Calculated properties

Task: estimate the hybrid DFT (HSE06) result for the Mg-Pd-In compound MgPd2In3 (P6/mmm).
Answer: volume 21.3 Å³/atom

Task: estimate the DFT-PBEsol result for the Ni-In compound Ni2In (Fd-3m).
Answer: density of states within about 0.2 eV of the Fermi level 1.296 states/eV per atom

Q: What does MGGAC give for cubic manganese hexafluorozirconate (Fm-3m)?
A: The largest spin moment on one atom is 4.673 μB.

Task: estimate the DFT-PBEsol result for Mg2NBr (R-3m).
Answer: elastic constant C33 149.6 GPa, elastic constant C44 28.60 GPa, Poisson's ratio (Hill average) 0.240, longitudinal speed of sound in a polycrystal 6.196 km/s, transverse speed of sound in a polycrystal 3.626 km/s and elastic Debye temperature 484.3 K